Simulation summary

With r2SCAN, we obtain for HoNiSi2 in Cmcm a ħω_p,a of 5.1 eV, a plasma frequency along the b axis of 3.9 eV and a plasma frequency ω_p along c of 5.4 eV.
Calculations on LaNiSi in I41md, tetragonal with r2SCAN yield a ħω_p,a of 2.9 eV and a plasma frequency ω_p along c of 2.2 eV.
With r2SCAN, we obtain for Zr5ZnSb3 in P63/mcm, hexagonal an ω_p of 2.5 eV, a root mean square electron velocity on the Fermi surface of 0.36 ×10⁶ m/s, a sum of the spin-up and spin-down DOS at the Fermi energy of 0.39 per eV per atom, a λ_e-ph of 0.24, a transport EPC parameter of 0.25 and a median phonon energy weighted by α_tr²F(ω)/ω of 17 meV.
Calculations on LaIrAs in I41md, tetragonal with r2SCAN yield an ω_p of 3.1 eV, a root mean square electron velocity on the Fermi surface of 0.40 ×10⁶ m/s, a sum of the spin-up and spin-down DOS at the Fermi energy of 0.49 per eV per atom, a λ_e-ph of 0.79, a transport EPC parameter of 0.89 and a median phonon energy weighted by α_tr²F(ω)/ω of 9.3 meV. Experiment gives LaIrAs (I41md) an electron–phonon coupling constant of 0.58.
Calculations on Sc3NiPt2In3 in P-62m with r2SCAN yield an ω_p of 4.0 eV, a root mean square electron velocity on the Fermi surface of 0.38 ×10⁶ m/s, a sum of the spin-up and spin-down DOS at the Fermi energy of 0.78 per eV per atom, a λ_e-ph of 0.55, a transport EPC parameter of 0.58 and a median phonon energy weighted by α_tr²F(ω)/ω of 13 meV.
Calculations on Y2HfN3 in P-3m1, trigonal with r2SCAN yield an ω_p of 5.2 eV, a root mean square electron velocity on the Fermi surface of 0.88 ×10⁶ m/s, a sum of the spin-up and spin-down DOS at the Fermi energy of 0.18 per eV per atom, a λ_e-ph of 0.38, a transport EPC parameter of 0.45 and a median phonon energy weighted by α_tr²F(ω)/ω of 50 meV.
Calculations on Cu7Ag in P4/mmm with r2SCAN yield a ħω_p,a of 8.8 eV and a plasma frequency ω_p along c of 8.5 eV.
Calculations on LaRh6Ge4 in P-6m2, hexagonal with r2SCAN yield an ω_p of 3.1 eV, a root mean square electron velocity on the Fermi surface of 0.41 ×10⁶ m/s, an ω_log of 17 meV, an Allen–Dynes root-mean-square phonon frequency ω_2 of 19 meV, an electron-phonon coupling constant λ times mean square phonon energy of 94 meV² and a phonon energy at which the cumulative electron-phonon coupling λ(ω) reaches half its total of 18 meV.
Calculations on Ti2AlC MAX phase with r2SCAN yield an ω_p of 4.0 eV, a root mean square electron velocity on the Fermi surface of 0.52 ×10⁶ m/s, an ω_log of 35 meV, an Allen–Dynes root-mean-square phonon frequency ω_2 of 43 meV, an electron-phonon coupling constant λ times mean square phonon energy of 290 meV² and a phonon energy at which the cumulative electron-phonon coupling λ(ω) reaches half its total of 34 meV.
Calculations on SrPdIn in Pnma, orthorhombic with r2SCAN yield a ħω_p,a of 3.4 eV, a plasma frequency along the b axis of 4.9 eV and a plasma frequency ω_p along c of 3.0 eV.
Calculations on HfCo2Si2 in I4/mmm, tetragonal with PBEsol+SOC yield a ħω_p,a of 3.7 eV and a plasma frequency ω_p along c of 5.6 eV.
Calculations on In4Sb3Se in I-42m, tetragonal with r2SCAN yield a ħω_p,a of 3.1 eV and a plasma frequency ω_p along c of 2.4 eV.
Calculations on Nb5Pd4As4 in I4/m, tetragonal with PBEsol yield an ω_p of 2.5 eV, a root mean square electron velocity on the Fermi surface of 0.27 ×10⁶ m/s, an ω_log of 15 meV, an Allen–Dynes root-mean-square phonon frequency ω_2 of 17 meV, an electron-phonon coupling constant λ times mean square phonon energy of 150 meV² and a phonon energy at which the cumulative electron-phonon coupling λ(ω) reaches half its total of 15 meV.
Calculations on Zr3NiRhPdAl3 in P-6, hexagonal with r2SCAN yield an ω_p of 3.0 eV, a root mean square electron velocity on the Fermi surface of 0.39 ×10⁶ m/s, a sum of the spin-up and spin-down DOS at the Fermi energy of 0.37 per eV per atom, a λ_e-ph of 0.32, a transport EPC parameter of 0.37 and a median phonon energy weighted by α_tr²F(ω)/ω of 15 meV.
Calculations on Sc2SiTe in R-3m with PBEsol+SOC yield a ħω_p,a of 3.0 eV and a plasma frequency ω_p along c of 2.6 eV.
Calculations on half-Heusler MgCuBi with r2SCAN yield an ω_p of 3.3 eV, a root mean square electron velocity on the Fermi surface of 0.77 ×10⁶ m/s, an ω_log of 11 meV, an Allen–Dynes root-mean-square phonon frequency ω_2 of 14 meV, an electron-phonon coupling constant λ times mean square phonon energy of 34 meV² and a phonon energy at which the cumulative electron-phonon coupling λ(ω) reaches half its total of 10 meV.